Simulation summary

According to HSE06, Cs<sub>3</sub>BeF<sub>5</sub> [I4/mcm] has a calculated direct band gap of 8.04 eV.
According to HSE06, double perovskite Nd<sub>2</sub>MgTiO<sub>6</sub> (remark: 4f levels left out) has a calculated direct band gap of 5.12 eV.
As measured, SnSe2 (phase not stated) has a smallest direct gap of 1.97 eV (single crystal, 77 K, allowed direct transitions, n-type, optical absorption). According to optB86b-vdW, SnSe<sub>2</sub> [P-3c1] has a calculated direct band gap of 0.61 eV.
At the r2SCAN+rVV10 level, rhombohedral CsGeCl3 [R3m] shows a calculated direct band gap of 1.99 eV.
According to HSE06, Rb2O2 [Immm] has a calculated direct band gap of 3.48 eV.
According to r2SCAN+rVV10, rhombohedral LaOF [R-3m] has a calculated direct band gap of 4.63 eV.
According to HSE06, PbZnF<sub>6</sub> [R-3] has a calculated direct band gap of 4.09 eV.
At the HSE06 level, RaPTe3 [P21/c] shows a calculated direct band gap of 1.89 eV.